Simulation summary

TiWCu (P4/nmm, No. 129)
functional: LDA (VWN)
calculated band gap: 0.00 eV

(010) ordered In0.2Al0.8P0.4As0.6 surface (Cm, No. 8), 8.0 Å thin film
functional: HSE
specific surface energy: 0.79 J/m^2

Ti2Pd, slab cut parallel to the (101) plane, with a thickness of about 12 Å
functional: GGA-PBEsol
lattice parameter a: 3.086 Å
length of lattice vector b: 10.27 Å
⟨dNN⟩: 2.656 Å
z_max − z_min of the atomic positions: 10.50 Å

(100) ScZrTiAl surface (P4/nmm, No. 129), 6.2 Å thin film
functional: r²SCAN
⟨dNN⟩: 2.878 Å
vertical distance between the film's topmost and bottommost nuclei: 4.500 Å
smallest interatomic separation: 2.755 Å

LaGa2Si2 (P-3m1)
functional: LDA
density of states within about 0.4 eV of the Fermi energy: 0.386 states/eV per atom

Cd2Zn4SeTe5 (P3m1), neutral Cd vacancy (site 2 of 2), 36-atom cell, from the pure elements
functional: r²SCAN+D3(BJ)
formation energy E_f: 2.11 eV

YSc2InN4 (P2/m), neutral In-on-Y antisite, 32-atom cell
functional: GW (G0W0@r²SCAN)
calculated largest spacing between adjacent energy levels near the Fermi level: 1.863 eV
calculated energy gap between occupied and unoccupied states: 1.863 eV

YSc2Ni3 (P4/mmm), (110) surface, 6.8 Å film
functional: LDA
calculated band gap: 0.00 eV